Y5BTe4 in I4 was studied in r2SCAN+rVV10, where its EFG tensor eigenvalue Vzz for B equals 0.77 ×10²¹ V/m², its B quadrupolar asymmetry parameter ηQ equals 0.00, its absolute value of eQV_zz/h at the boron nucleus equals 0.754 MHz, its maximum boron nuclear quadrupole resonance (NQR) frequency equals 0.377 MHz, its EFG tensor eigenvalue Vzz for Te equals 5.33 ×10²¹ V/m² and its Te quadrupolar asymmetry parameter ηQ equals 0.15.
Within r2SCAN+rVV10, Ti2MnTl2Se6 in C2/m is found to have a conduction-band effective mass of 1.10 mₑ.
Ta2Ca3O8 in Cmce was studied in DFT (r2SCAN), where its distance to the convex hull equals 95 meV atom⁻¹, its cohesive energy equals 6.69 eV atom⁻¹, its ρ_calc equals 5.13 g cm⁻³ and its heat of formation with spin-orbit effects included equals -3.240 eV atom⁻¹.
OsK2NCl5 in Pnma was studied in DFT (r2SCAN), where its mean K Bader volume equals 21.3 Å^3, its mean Os Bader volume equals 13.3 Å^3, its mean N Bader volume equals 17.9 Å^3 and its mean Cl Bader volume equals 30.1 Å^3.
PtLaCl in R-3m was studied in r2SCAN+rVV10, where its ΔHf equals -1.87 eV atom⁻¹.
Within DFT (r2SCAN), PtNb4Ta in P21/m is found to have a plasma frequency of 4.53 eV, an rms band velocity at the Fermi level of 4.15 ×10⁵ m/s, a product of electrical resistivity ρ and carrier mean free path λ of 10.8 ×10⁻¹⁶ Ω m², a smallest intraband plasma frequency of 4.23 eV, a largest principal plasma frequency of 4.86 eV and a product of bulk resistivity and mean free path (ρ0λ) along the optimal axis of 9.35 ×10⁻¹⁶ Ω m².
PaRb2O4 in I4/mmm was studied in DFT (r2SCAN), where its 6d-projected local density of states at the Fermi level per eV per protactinium atom equals 0.009, its 5f-projected local density of states at the Fermi level per eV per protactinium atom equals 0.22 and its 2p-projected local density of states at the Fermi level per eV per oxygen atom equals 0.30.
Within r2SCAN+rVV10, C2H7GdO8S in P-1 is found to have a modulus of elasticity in shear of 24.9 GPa, a Young's modulus of 64.5 GPa, a Poisson ratio (ν) of 0.30, a ρ_calc of 3.36 g cm⁻³, a B of 51.7 GPa and a universal elastic anisotropy (AU) of 1.2.